Simulation summary

HSE06 gives an oxygen vacancy in cadmium arsenate [P21/c, no. 14] (Wyckoff 4e, x = 0.12, y = 0.56, z = 0.11) (remark: further charges may be stable) a (0/+2) charge transition level above the VBM of 2.13 eV and a (0/+2) charge transition level below the CBM of 1.38 eV.